DFT results

Calculations on MnRhBi3 (space group Cmmm) with r²SCAN+rVV10 yield a N(E<sub>F</sub>) including spin-orbit coupling of 0.38 per eV per atom.